Calculated properties

r²SCAN run on Na2CoInH6 (Fm-3m) finished: hole effective mass in the heaviest direction = 0.04 mₑ, splitting between the top two valence bands at the VBM = 1.84 eV, minimum CB to CB+1 separation ΔE_min around the CBM = 0.00 eV, smallest energy separation to the next band among states near the valence band maximum = 1.74 eV, n-type Fermi surface complexity factor N_v*K* = 88.7